First-principles data

HSE03+SOC gives ordered RbTe0.5Se0.5S2 in P1, No. 1 (+2.4% strain along [001], no Poisson relaxation) a calculated smallest direct gap of 1.739 eV and a hole mass (harmonic mean over directions) of 1.172 m_e. GGA-PBEsol gives AgTlVF6 in F-43m, No. 216 (ε_biax = -1.5% in the (111) plane) a magnetic moment of 0.1 μB per atom.